Simulation summary

Formula; Case; Theory; Remark; Result
the gas-phase abstraction Cu(P(CH3)3)(acac) + NH2 → Cu(P(CH2)(CH3)2)(acac) + NH3; acac: acetylacetonate; transition-state theory with Eckart tunneling on PW6B95-D3(BJ)//ωB97X-D3(BJ); "not checked against measurements; overstated, as the saddle lies below the reactants"; "log10 rate constant (cm3 molecule-1 s-1, 100 °C, high-P limit) -11.7; log10 rate constant (cm3 molecule-1 s-1, 200 °C, high-P limit) -12.3; log10 rate constant (cm3 molecule-1 s-1, 300 °C, high-P limit) -12.6; log10 rate constant (cm3 molecule-1 s-1, 400 °C, high-P limit) -12.9"
gas-phase reaction GaMe2(iPr) → GaHMe2 + propene; -; transition-state theory on ωB97M(2)//PBE0-D3(BJ); not checked against measurements; "log10 of the high-pressure-limit rate constant in s⁻¹ at 300 °C -1.1; log10 of the high-pressure-limit rate constant in s⁻¹ at 400 °C 1.0"
an O vacancy in a stack of amorphous Al2O3 between TiN(001) electrodes; 2.2 Å from the electrode's outer plane at interface 1, at a site bonded to 3 Al + 1 Ti, 8.6×10¹³ per cm²; LAK; "one site in one model; includes a wider rearrangement of the stack; not checked against measurements"; E(O in the electrode on an inner N site, that N displaced towards or into the interface) − E(O at this site) 6.28 eV
pyridine adsorbed on bare Ge(111), with adatoms and rest atoms (2×2); coverage 0.60 per nm², intact; r²SCAN+rVV10; -; "Bader charge on the adsorbate (net, positive for electron loss) 0.08 e; adsorption-induced change in vacuum level, ΔE_vac -0.97 eV"